DFT results

intermetallic RhAgCu2 [Fm-3m] / PET-MAD-S 1.6 (machine-learned potential) / lowest zone-centre optic mode frequency (negative when imaginary) 156.8 cm^-1
MgCd3S3Se [P3m1] / PET-MAD-S 1.6 (machine-learned potential) / lowest zone-centre optic mode frequency (negative when imaginary) 32.18 cm^-1
intermetallic Zr2Ir3In2 [R-3m] / SevenNet-l3i5 (machine-learned potential) / lowest zone-centre optic mode frequency (negative when imaginary) 60.84 cm^-1
intermetallic Ba2Y2LiAg3 [I4mm], -1% uniaxial strain along [001] / r2SCAN / lowest zone-centre optic mode frequency (negative when imaginary) 46.12 cm^-1
intermetallic Ir2RhAl3 [Cmmm] / HSE06 / lowest zone-centre optic mode frequency (negative when imaginary) 114.4 cm^-1
Ca2Li2SeTeF2 [P4mm] / HSE06 / lowest zone-centre optic mode frequency (negative when imaginary) 78.53 cm^-1
CsHO [Cmc2_1] / PBEsol / lowest zone-centre optic mode frequency (negative when imaginary) 60.49 cm^-1 / average high-frequency dielectric constant 3.126 / n_avg (long-wavelength limit, mean over directions) 1.768
Zn5S4Te [R3m] / HSE06 / lowest zone-centre optic mode frequency (negative when imaginary) 38.38 cm^-1
zinc gallium oxide Zn2Ga2O5 [R3m], on the lattice of Cd2Ga2O5 / r2SCAN / lowest zone-centre optic mode frequency (negative when imaginary) 55.65 cm^-1
GaAlIn2PAs3 [Pmm2] / PBEsol / lowest zone-centre optic mode frequency (negative when imaginary) 52.79 cm^-1
titanium cobalt silicide TiCoSi [P4/nmm], at 5 GPa / LDA / lowest zone-centre optic mode frequency (negative when imaginary) 176.9 cm^-1
aluminum phosphide AlP3 [R-3m] / optPBE-vdW / lowest zone-centre optic mode frequency (negative when imaginary) 145.6 cm^-1